Within rev-vdW-DF2//r2SCAN+rVV10, the reaction Cu* + 2 Cl* + Hhfac(g) → Cu vacancy + CuCl(hfac)(g) + HCl(g) at a top Cu atom (originally bonded to 4 Cl) on CuCl2(001) (1.67 nm² cell) (remark: r2SCAN+rVV10 missed its lab check on which materials etch; a lower magnetic state may exist; its electronic state is in doubt) is found to have an overall energy of reaction per atom etched of 2.61 eV.
Ge-O bond rupture in the SiGe-oxide model cluster Ge(OH)3-OSiH3 by the Cl⁻ anion in aqueous media (3 additional explicit water molecules, 1 M etchant, associative mechanism) was studied in ωB97M-V/C-PCM//B3LYP-D4 (remark: this method missed its lab check; the change with temperature is unreliable), where its log10 of the per-bond transition state theory rate in s⁻¹ at 80 °C in 1 M etchant equals -1.4.
SiH3(NiPr2) on AlN(0001) with 75% of top Al sites capped by NH2 and 25% by NH3 (associative (non-dissociative) adsorption at 1.00 nm⁻²) was studied in ωB97M-V//r2SCAN+rVV10 (remark: not checked against measurements; the slab has an unscreened polarization field), where its energy of adsorption, negative when adsorption is favorable equals -0.62 eV.
the reaction Si(OSiH3)(OH)2-OSiH3 + HF + HCl (aq, Si-O cleavage, SiO2 cluster model) (with 3 extra water molecules treated explicitly, 1 mol L⁻¹ preassembled etchant, via an associative pathway) was studied in ωB97M-V/SMD//B3LYP-D4 (remark: this method missed its lab check; the change with temperature is unreliable), where its overall free-energy barrier ΔG‡ (80 °C, largest climb from the reactants or any earlier minimum) equals 70.1 kJ/mol and its log10(k_Eyring/s⁻¹) per bond at 80 °C with 1 mol/L pre-associated etchant equals 2.5.
Within harmonic transition-state theory on optB88-vdW//rev-vdW-DF2, the reaction CH3C(C)CH2* → CH3CC* + CH2* on Al-terminated Al3Ta(110) (remark: the same calculation in rev-vdW-DF2 missed its lab check on barriers) is found to have a log10 k_fwd (s⁻¹) at 200 °C of 1.3, a log10 k_fwd (s⁻¹) at 300 °C of 3.5, a log10 k_fwd (s⁻¹) at 400 °C of 5.0 and a 300 °C reverse rate constant per site at unit coverages, log10(k/s⁻¹) of 6.2.
Within r2SCAN+rVV10, monoclinic P21/c HfO2 co-doped with Al (6.25%) and Ta (6.25%) on the cation sublattice (stress-free, Hf28Al2Ta2O64 SQS supercell, one configuration) (remark: not checked against measurements) is found to have a direction-averaged optical permittivity of 4.58.
A Hf atom (in C9H17HfN2; bonded to 2 N and 5 C, and to 2 Si of the surface) of the adsorbed product of the step HfCp(NMe2)3 → Hf(C5H5)(NMe2)2* + NMe2* on clean Si(100)-p(2×2) with buckled dimers (surface coverage 0.85 nm⁻²) was studied in PBEsol ΔSCF on r2SCAN+rVV10 geometries (remark: not checked against measurements; the product may have lower forms; less sure, as electrons probably drifted into a level that the hole pulls down; less sure for a transition metal in a compound), where its Hf 4f7/2 CLS (reference: Hf coordinated to 3 N and 5 C in a free CpHf(NMe2)3 molecule) equals 0.54 eV.
Within r2SCAN+rVV10//rev-vdW-DF2, SiHOC(CH3)(CHC(CH3)(O)) on Mo(110) (remark: the same calculation in rev-vdW-DF2 missed its lab check) is found to have a ΔE_f [CH4(g)/H2O(g)/SiH4(g)/H2(g) reference] of 1.87 eV.